First-principles data

DFT (r2SCAN) run on B2 Co1 Fe5 (No. 31) finished: shear modulus = 96 GPa, Young's modulus = 250 GPa